Computed values

Within B3LYP-D4/C-PCM with no outer waters, the [Ga(C3H3NS)(H2O)5]3+ cation in aqueous media (octahedral, singlet, ligand bound by 1 ring N; ligand, in any protonation state: thiazole) is found to have a Ga-N(ring) coordination bond length of 2.010 Å, a shortest gallium–water bond length of 2.009 Å and a longest Ga–O(H2O) bond of 2.022 Å.